Pm-3m CoAl (110) on an Ia-3 Lu2O3 (110) substrate by r2SCAN+rVV10 with HSE06 band edges (remark: this method failed a lab check: a barrier's change between two metals on one substrate) -> Φ_Bn 2.02 eV, Φ_Bp 3.70 eV
monolayer CdPSe3 stacked on monolayer MoS2 by r2SCAN+rVV10 with HSE06 band edges (remark: this method failed a lab check: barrier for holes) -> VBO (MoS2 relative to CdPSe3) 0.013 eV